We ran r²SCAN with independent particles and HSE06's gap, at 150 nm on CsAsF6 (R-3) (gap: HSE06, wavelength: 150, thickness: 500) and found that its refractive index n at 150 nm (below the direct band gap) is 1.60 and its double refraction at 150 nm (if that is longer than the direct-gap wavelength) is 0.002.